Calculations on C₆H₆N₄O₂ in P1̄, No. 2 with r²SCAN+D3(BJ) yield a theoretical band gap E_g of 2.68 eV.

Calculations on Sc2OS2 in P4/nmm with HISS (remark: doubtful) yield a theoretical band gap E_g of 0.71 eV.

With LDA (VWN), we obtain for VZr₂S₃Se₃ in R3, No. 146 a theoretical band gap E_g of 0.00 eV.

With HISS, we obtain for Cu₉Cd₂Ge in P4/mmm, No. 123 a theoretical band gap E_g of 0.00 eV.

With r²SCAN+D3(BJ)-ATM+SOC, we obtain for C₁₂H₁₂N₂Te₂ in P1̄, No. 2 a theoretical band gap E_g of 1.56 eV.

Calculations on CrGa in Pm3̄m, No. 221 (-1.6% [111] uniaxial strain) with PBEsol+DMFT yield a theoretical band gap E_g of 0.00 eV.

With HSE06, we obtain for WAlO4 in C2/m a theoretical band gap E_g of 2.36 eV.

Calculations on Na₂VS₂F in C2/m, No. 12 with TM yield a theoretical band gap E_g of 0.00 eV.

Calculations on Cs2InBiBr6 in Fm-3m (+2% biaxial strain in the (001) plane, other dimensions held) with GW (G0W0@r²SCAN) yield a theoretical band gap E_g of 2.22 eV.

Calculations on ordered Pb₂Cu₂Te₀.₅S₀.₅Se₂ in P1̄, No. 2 (ε_biax = +2.4% in the (100) plane, all other strains zero) with PBEsol yield a theoretical band gap E_g of 0.00 eV.

With LDA (VWN)+SOC, we obtain for Zn₂Pb₃S₃Se₂ in R3̄m, No. 166 a theoretical band gap E_g of 0.00 eV.

Calculations on V2O5 in P-1 with DD-PBE0+SOC yield a theoretical band gap E_g of 3.52 eV. Experimentally, V2O5 (Pmmn) has a band gap of 2.2 eV.